Computed values

r2SCAN+D3(BJ) gives the neutral V<sub>Cl</sub> defect in Rb<sub>2</sub>PdF<sub>2</sub>Cl<sub>2</sub> (space group Pmm2) (28 atoms per supercell, pure elements as reference) a formation energy of 2.7 eV.

MACE-MPA-0 (machine-learned potential) predicts that a neutral Cr-on-Al antisite in WCrFeAl (space group F-43m) (32-atom cell, from the pure elements) has a formation energy of 0.8 eV.

HSE06 predicts that the neutral Te<sub>Hg</sub> defect in Cd<sub>2</sub>HgTe<sub>3</sub> (space group P-4m2) (24 atoms per supercell, pure elements as reference) (remark: doubtful: it includes the strain energy of another functional's geometry) has a formation energy of 1.8 eV.

HSE06 predicts that the neutral V<sub>Rh</sub> defect in TiRhCu<sub>4</sub> (space group F-43m) (24 atoms per supercell, pure elements as reference) (remark: doubtful: it includes the strain energy of another functional's geometry) has a formation energy of 2.7 eV.

HSE06 predicts that the neutral V<sub>Ti</sub> defect (site 1 of 2) in Ti<sub>6</sub>C<sub>5</sub>F (space group C2/m) (36 atoms per supercell, pure elements as reference) (remark: doubtful: it includes the strain energy of another functional's geometry) has a formation energy of 6.5 eV.

r2SCAN predicts that a neutral Nb vacancy in Zr2TaNbN4 (space group P3m1) (32-atom cell, from the pure elements) has a formation energy of 2.8 eV.

PBEsol predicts that the neutral V<sub>Ba</sub> defect (site 2 of 2) in Ba<sub>3</sub>ZrCr<sub>2</sub>O<sub>9</sub> (space group P-3m1) (30 atoms per supercell, pure elements as reference) has a formation energy of 6.6 eV.

TM gives the neutral Li<sub>i</sub> defect in BaSrAl<sub>4</sub>O<sub>8</sub> (space group Imm2) (28 atoms per supercell, pure elements as reference) (remark: doubtful: it includes the strain energy of another functional's geometry) a formation energy of 1.4 eV.